First-principles data

monoclinic CaLaMgNbO6 in Cm, no. 8; r2SCAN; mean longitudinal polar phonon 66 meV
Na2CuSbS3 in P21/c; r2SCAN (remark: without LO-TO splitting); highest zone-center phonon frequency 357 cm-1
ZnCN2 in R-3m; r2SCAN; highest phonon frequency 2252 cm-1; highest longitudinal phonon frequency at gamma 2247 cm-1; mean phonon frequency 543 cm-1; Debye temperature of the mean phonon frequency 1043 K; widest phonon gap 650 cm-1; zero point energy 101.1 meV/atom
monoclinic Ir2O2F3 in C2/c, no. 15; r2SCAN (remark: without LO-TO splitting); highest zone-center phonon frequency 785 cm-1